{"formula": "aqueous [Ni(CHO2)(H2O)5]⁺ ion", "case": "octahedral, triplet, ligand bound by 1 carboxyl O; ligand, in any protonation state: formate", "xc": "B3LYP-D4/C-PCM with no outer waters", "Ni–O_carboxyl bond distance [angstrom]": 2.044, "shortest bond distance between nickel and an aqua ligand [angstrom]": 2.076, "longest Ni–water bond distance [angstrom]": 2.104}
{"formula": "Ru(0001), with a quarter layer of O in hcp hollows (2×2)", "case": "C atom (in CH3; bonded to 3 H, and to 3 Ru of the surface) of reacted AlMe3 (split into C2H6Al (on O and Ru) and CH3 (on Ru)), coverage 0.99 per nm²", "xc": "r2SCAN ΔSCF on r2SCAN+rVV10 geometries", "remark": "its lab check passed, but had no case like this; other products may be lower", "C 1s core-electron binding energy (CEBE) from EF on a scale anchored to one measured line [eV]": 283.84}
{"formula": "rutile tin dioxide", "case": "(H_i + V_O) complex, charge +1, C2v symmetry, local vibrational mode: the 2nd highest of 3", "xc": "RPBE at r2SCAN's lattice", "remark": "the H fills the vacancy", "wave number within the harmonic approximation [cm⁻¹]": 884}
{"formula": "gas-phase fragmentation of precursor ion MnO(OH)2⁺ to product ion MnO(OH)⁺ and neutral OH", "xc": "ωB97M-V//ωB97X-D3(BJ)", "remark": "not checked against measurements; a ground state's spin is unsure; spin-contaminated", "ΔE of dissociation at 0 K [eV]": 2.61}
{"formula": "low-density a-InGaZnO4 model with ρ = 4.75 g·cm⁻³", "case": "O atom (neighbours Zn at 1.84 Å (which has 3 O), Zn at 1.90 Å (4 O), In at 2.07 Å (6 O)), non-defective cell, melt-quench realization 3, spectrum broadened by 1 eV, photon energies calibrated using the experimental ZnO peak", "xc": "r2SCAN with half a core hole", "remark": "not checked against measurements; a learned potential made the glass", "O K-edge absorption intensity at the top of peak 1 of 3 (as a cross section) [Mb]": 1.27, "O K-edge absorption cross section at the 2nd of 3 peaks [Mb]": 0.84, "maximum cross-section of the 3rd of 3 peaks in the O K-edge absorption spectrum [Mb]": 0.72}
{"formula": "AlClF/γ-TiAl(110) (Al-terminated)", "xc": "rev-vdW-DF2", "remark": "this method missed its lab check", "formation energy referenced to solid Al and gas-phase HCl, HF and H2 [eV]": -3.77}
{"formula": "Hf(MeCp)2Me(OMe) adsorbed on bare TiN(100)", "case": "adsorbed as the whole molecule, 0.56 per square nanometre", "xc": "vdW-DF2", "remark": "the same calculation in r2SCAN+rVV10 missed its lab check", "E_ads (negative for stable adsorption) [eV]": -0.86}
{"formula": "the reaction (CH3)3CN* + O* → CH3C(CH2)(CH3)N* + OH* on Mo(110)", "xc": "RPBE//rev-vdW-DF2", "remark": "not checked against measurements", "reaction energy with each species adsorbed separately [eV]": 1.10}